[HSE06 hybrid DFT] substitutional N at the O site in a-InGaZnO with In:Ga:Zn = 1:3:2, at an O site originally bonded to Ga at 1.84 Å, Zn at 1.88 Å, In at 2.22 Å (remark: a learned potential made the glass; not checked against measurements, and a related check on crystals missed; a single hole may be bound too weakly; one site in one model): (0/+) CTL below the CBM = 1.72 eV, (-/0) CTL below the CBM = 1.40 eV, (0/+) CTL above the VBM = 1.22 eV, (-/0) CTL above the VBM = 1.54 eV
[DD-PBE0] O interstitial in amorphous In-Ga-Zn-O (In:Ga:Zn = 1:1:2), at a site where it rests at charge 0 as a peroxide ion, with O bonded to Zn at 1.96 Å, In at 2.16 Å, and O bonded to Zn at 2.00 Å, Zn at 2.25 Å (remark: a learned potential made the glass; not checked against measurements, and a related check on crystals missed; a single hole may be bound too weakly; one site in one model): (-/0) CTL below the CBM = 0.75 eV, (2-/-) CTL below the CBM = 1.77 eV, (-/0) CTL above the VBM = 2.79 eV, (2-/-) CTL above the VBM = 1.77 eV
[r2SCAN meta-GGA] N on O's site in amorphous In-Ga-Zn oxide (In:Ga:Zn = 2:1:2), at an O site originally bonded to Ga at 1.90 Å, In at 2.04 Å, In at 2.11 Å (remark: a learned potential made the glass; not checked against measurements, and a related check on crystals missed; a single hole may be bound too weakly; one site in one model): (0/+) CTL below the CBM = 0.65 eV, (-/0) CTL below the CBM = 0.86 eV, (0/+) CTL above the VBM = 0.46 eV, (-/0) CTL above the VBM = 0.25 eV
[HSE06 hybrid DFT] N on O's site in amorphous InGaZnO4 of low density (5.53 g/cm³), at an O site originally bonded to Ga at 1.88 Å, Zn at 1.99 Å, Ga at 2.02 Å, In at 2.31 Å (remark: a learned potential made the glass; not checked against measurements, and a related check on crystals missed; the RPA puts such levels lower in energy; one site in one model): (-/+) CTL below the CBM = 0.79 eV
[HSE06 (relaxed in HSE06)] O interstitial in amorphous In-Ga-Zn-O (In:Ga:Zn = 1:2:1), at a site where it rests at charge 0 as a peroxide ion, with O bonded to Ga at 1.87 Å, Zn at 2.22 Å, and O bonded to Zn at 1.96 Å, In at 2.15 Å (remark: a learned potential made the glass; not checked against measurements, and a related check on crystals missed; one site in one model): (-/0) CTL below the CBM = 0.46 eV, (2-/-) CTL below the CBM = 1.63 eV, (2-/0) CTL above the VBM = 1.80 eV, (-/0) CTL above the VBM = 2.39 eV, (2-/-) CTL above the VBM = 1.22 eV
[DD-PBE0] interstitial H in amorphous In-Ga-O with an In/Ga atomic ratio of 1/5, 180-atom sample no. 1 (remark: a learned potential made the glass; not checked against measurements): depth of the (+1/-1) level below the conduction band edge with each charge state at its most stable site and only the hydride counted at -1 = 0.00 eV, energy separation EC − ET for the +1/-1 transition between the lowest-energy sites of the two charge states = 0.08 eV
[DD-PBE0] F on O's site in amorphous In-Ga-Zn oxide (In:Ga:Zn = 2:1:1), mean over sites (remark: a learned potential made the glass; not checked against measurements; some sites trap no further electrons; some of its traps are shallow in r2SCAN, and may ionise in a larger cell): (-/+) CTL below the CBM = -0.49 eV
[r2SCAN meta-GGA] N on O's site in amorphous In-Ga-Zn oxide (In:Ga:Zn = 5:1:6), at an O site originally bonded to Ga at 1.83 Å, Zn at 1.90 Å, In at 2.20 Å (remark: a learned potential made the glass; not checked against measurements, and a related check on crystals missed; a single hole may be bound too weakly; one site in one model): (0/+) CTL below the CBM = -0.03 eV, (-/0) CTL below the CBM = -0.14 eV, (0/+) CTL above the VBM = 0.97 eV, (-/0) CTL above the VBM = 1.08 eV
[HISS] interstitial O in amorphous In-Ga-Zn oxide (In:Ga:Zn = 4:1:1), mean over sites (remark: a learned potential made the glass; not checked against measurements, and a related check on crystals missed): (2-/0) CTL below the CBM = 1.17 eV, (2-/0) CTL above the VBM = 1.96 eV
[r2SCAN meta-GGA] interstitial O2 molecule in a-InGaZnO of composition In:Ga:Zn = 2:3:1, at a site beside a void where it rests at charge 0 as a triplet O2 molecule, with O bonded to no metal, and O bonded to no metal (remark: a learned potential made the glass; not checked against measurements, and a related check on crystals missed; one site in one model): (2-/0) CTL below the CBM = 0.60 eV, (-/0) CTL below the CBM = 0.15 eV, (2-/-) CTL below the CBM = 1.04 eV
[HSE06 hybrid DFT] interstitial O in amorphous In-Zn oxide (In:Zn = 5:1), at a site where it rests at charge 0 as a peroxide ion, with O bonded to In at 2.31 Å, In at 2.36 Å, In at 2.42 Å, and O bonded to Zn at 2.06 Å, In at 2.20 Å, In at 2.39 Å (remark: a learned potential made the glass; not checked against measurements, and a related check on crystals missed; the RPA puts such levels lower in energy; one site in one model): (2-/0) CTL below the CBM = 0.31 eV
[HISS] F dopant at the O site of amorphous In-Ga-O with cation ratio In:Ga = 1:1, at an O site originally bonded to Ga at 1.82 Å, In at 2.03 Å, Ga at 2.11 Å (remark: a learned potential made the glass; not checked against measurements; one site in one model; the ion has left its site, so it's more like an interstitial near a neutral vacancy; includes a lasting rearrangement of the glass): (-/+) CTL below the CBM = -0.09 eV